Calculated properties

## diamond(111), with one H on each top C atom, recoil ejection of C from the surface, kick along the outward normal to the C atom, which has 4 C-C bonds to the surface and lies 1.59 Å below the highest atom, 0.88 nm² cell at 0 K
r²SCAN results
mean length of its C-C bonds to the surface (before the kick): 1.54 Å